According to PBE, the (0001) TaGe2 surface (P6222) (4.5 Å film) has a work function of 4.51 eV.
According to r²SCAN, the (100) surface of TiNbO4 (Cmmm) (9.9 Å film) has a work function of 4.74 eV.
According to PBEsol, the (100) Ni4ReMo surface (C2/m) (7.6 Å film) has a work function of 4.72 eV.
At the LDA level, the (11-20) hexagonal MgB2 surface (7.6 Å film) shows a work function of 4.67 eV.
According to PBEsol, the (10-10) surface of α-AgGaO2 (R-3m) (4.3 Å film) has a work function of 5.56 eV.
At the r2SCAN+D3(BJ) level, the (100) AuSrSi3 surface (I4mm) (6.6 Å film) shows a work function of 3.98 eV.
According to PBEsol, tellurium replacing chlorine in a sheet of Ge4P2BrCl (1 in 4) (remark: doubtful) has a work function of 5.34 eV.
According to LDA, the (110) alpha-WB surface (4.4 Å film) has a work function of 4.98 eV.